| Formula | Space group | Theory | Remark | Formation energy [eV/atom] | measured |
|---|---|---|---|---|---|
| Mg2Pd3Sc | P4/mmm, tetragonal | r²SCAN | - | -0.80 | - |
| TaPSe | Immm | GGA-PBEsol | - | -0.75 | - |
| Mg2NbO6Y | R3, rhombohedral | r²SCAN | - | -3.19 | - |
| Au2KNaTe2 | Amm2, orthorhombic | MACE-MPA-0+D3(BJ) (machine-learned potential) | doubtful: it relaxed to a cell whose proportions differ from the given one's by over 8% | -0.50 | - |
| KCoSe2 | R3m | HSE | - | -0.71 | - |
| Ta3W6NbMo2 | Immm | HSE | - | -0.11 | - |
| Ge3RhY | I4mm, tetragonal | MS2 | - | -0.71 | - |
| CdHgSSe | R3m | MACE-MPA-0 (machine-learned potential) | - | -0.40 | - |
| In2MgSSeTe2 | P1, triclinic | r2SCAN+SOC | - | -0.79 | - |
| NaPt2Se3 | R-3m | PET-OMat-S (machine-learned potential) | - | -0.58 | - |
| Al3Cu3S2Se4 | Cm, monoclinic | HSE | - | -0.74 | - |
| TiPdGe | P-62m | HSE | - | -0.80 | - |
| Mo2Si8VW | P4/mmm, tetragonal | PET-OMat-S (machine-learned potential) | - | -0.43 | - |
| Be2HgS2Se | R3m, rhombohedral | PET-OMAD-S (machine-learned potential) | - | -0.60 | - |
| PdPtSi2Zr2 | P-6m2, hexagonal | mBEEF | doubtful: it relaxed to a cell whose proportions differ from the given one's by over 8% | -0.96 | - |
| NNiSnSr | P4/nmm, tetragonal | DFT-LDA | doubtful: it includes the strain energy of another functional's geometry | -0.55 | - |
| LuZrTaO6 | P42nm | r²SCAN | - | -3.54 | - |
| BaIrO6Si | P312, trigonal | LAK | doubtful: it includes the strain energy of another functional's geometry | -2.10 | - |
| ClGaH | I4/mmm, tetragonal | PET-MAD-S 1.6 (machine-learned potential) | - | -0.44 | - |
| Cd5Mg3S5Te3 | P3m1, trigonal | WC | doubtful: it includes the strain energy of another functional's geometry | -0.75 | - |
| SrMgTe2 | R-3m | PET-OMAD-S (machine-learned potential) | - | -1.26 | - |
| Al2CoMo | P4/mmm, tetragonal | GGA-PBEsol | not the ground state; doubtful | -0.21 | - |
| TaW3B4 | Pmm2 | rev-vdW-DF2 | doubtful: it includes the strain energy of another functional's geometry | -0.50 | - |
| MnSn2 | I4/mcm, tetragonal | r²SCAN | - | 0.03 | formation enthalpy -27.4 kJ/mol, or -0.0947 eV/atom (tetragonal, 298 K) |